With r²SCAN on HSE06 geometries, we obtain for a C atom occupying an O lattice site next to a Mg atom occupying a Hf lattice site in ferroelectric orthorhombic HfO2 (charge +1, spin 1/2, on the O site with 3 Hf at a mean 2.10 Å, about C1 symmetry, nucleus: Hf with 6 O at 2.10 to 2.26 Å and 1 C at 2.26 Å, 2.26 Å from the atom with the most spin) (remark: the electron may be partly the host's own; the isotropic part lacks core polarization) an isotropic ¹⁷⁷Hf hyperfine coupling a of -17.0 MHz and an axial ¹⁷⁷Hf hyperfine coupling b (A∥ = a + 2b) of 4.36 MHz.
Calculations on a W atom occupying a Hf lattice site next to an Y atom occupying a Hf lattice site in ordered Hf0.5Zr0.5O2 (Pc) (polar orthorhombic phase, Hf and Zr in alternate (001) planes, charge -1, spin 1, about C1 symmetry, nucleus: Hf with 7 O at 2.05 to 2.25 Å, 3.53 Å from the atom with the most spin) with r²SCAN on HSE06 geometries (remark: hardly checked against measurements for such a metal; the isotropic part lacks core polarization) yield an isotropic ¹⁷⁷Hf hyperfine coupling a of 4.11 MHz and an axial ¹⁷⁷Hf hyperfine coupling b (A∥ = a + 2b) of 0.27 MHz.